Computed values

According to Boltzmann equation in r²SCAN, AuZnCsTe2 (space group Cmme) (temperature: 300) has a mean phonon Γ/ω at 300 K (r2SCAN BTE) of 9.97 %.
According to Boltzmann equation in r²SCAN+rVV10, HgAgRbTe2 (space group Pnma) (temperature: 300) has a mean phonon Γ/ω at 300 K (r2SCAN BTE) of 9.48 %.
According to Boltzmann equation in r²SCAN, GeSiB38As38 (space group P3) (temperature: 300) has a mean phonon Γ/ω at 300 K (r2SCAN BTE) of 0.04 %.
According to Boltzmann equation in r²SCAN, Gd2O3 (space group R-3c) (temperature: 300) has a mean phonon Γ/ω at 300 K (r2SCAN BTE) of 2.03 % and a fractional contribution of intermode tunnelling to κ_ph at T = 300 K from the phonon Boltzmann equation in r2SCAN of 2.81 %.
According to Boltzmann equation in r²SCAN, CrSiP2ON5 (space group Cm) (temperature: 300, grain: 20) has a mean phonon Γ/ω at 300 K (r2SCAN BTE) of 0.50 % and a fractional contribution of intermode tunnelling to κ_ph at T = 300 K from the phonon Boltzmann equation in r2SCAN of 0.33 %.
According to Boltzmann equation in r²SCAN, BeB38As38Te (space group P3) (temperature: 300) has a mean phonon Γ/ω at 300 K (r2SCAN BTE) of 0.03 %.
At the Boltzmann equation in r²SCAN level, HgCd3As2I3 (space group Pbca) (temperature: 300) shows a mean phonon Γ/ω at 300 K (r2SCAN BTE) of 9.23 %.
At the Boltzmann equation in r²SCAN+rVV10 level, Au6Sn7Si3P12 (space group R3) (temperature: 300) shows a mean phonon Γ/ω at 300 K (r2SCAN BTE) of 5.98 % and a fractional contribution of intermode tunnelling to κ_ph at T = 300 K from the phonon Boltzmann equation in r2SCAN of 57.39 %.
At the Boltzmann equation in r²SCAN level, PdSe (space group P42/m) (temperature: 300, grain: 50) shows a mean phonon Γ/ω at 300 K (r2SCAN BTE) of 0.60 % and a fractional contribution of intermode tunnelling to κ_ph at T = 300 K from the phonon Boltzmann equation in r2SCAN of 1.82 %.
At the Boltzmann equation in r²SCAN level, Zn3CoS4 (space group I-42m) (temperature: 300) shows a mean phonon Γ/ω at 300 K (r2SCAN BTE) of 1.63 % and a fractional contribution of intermode tunnelling to κ_ph at T = 300 K from the phonon Boltzmann equation in r2SCAN of 0.51 %.
At the Boltzmann equation in r²SCAN level, GaCrB2O6 (space group R-3) (temperature: 300, grain: 20) shows a mean phonon Γ/ω at 300 K (r2SCAN BTE) of 0.80 % and a fractional contribution of intermode tunnelling to κ_ph at T = 300 K from the phonon Boltzmann equation in r2SCAN of 1.31 %.
At the Boltzmann equation in r²SCAN level, Ga12CdK4Sb6P4 (space group I-43m) (temperature: 300) shows a mean phonon Γ/ω at 300 K (r2SCAN BTE) of 1.17 %.
At the Boltzmann equation in r²SCAN level, CoZnS2 (space group I-42d) (temperature: 300) shows a mean phonon Γ/ω at 300 K (r2SCAN BTE) of 1.38 % and a fractional contribution of intermode tunnelling to κ_ph at T = 300 K from the phonon Boltzmann equation in r2SCAN of 0.77 %.
At the Boltzmann equation in r²SCAN level, beta-KSiH3 shows a mean phonon Γ/ω at 300 K (r2SCAN BTE) of 8.65 %.
At the Boltzmann equation in r²SCAN level, BeBaK2I6 (space group Cmc21) (temperature: 300) shows a mean phonon Γ/ω at 300 K (r2SCAN BTE) of 9.19 %.
According to Boltzmann equation in r²SCAN, Cu3GeO4 (space group P2/m) (temperature: 300) has a mean phonon Γ/ω at 300 K (r2SCAN BTE) of 2.28 % and a fractional contribution of intermode tunnelling to κ_ph at T = 300 K from the phonon Boltzmann equation in r2SCAN of 2.16 %.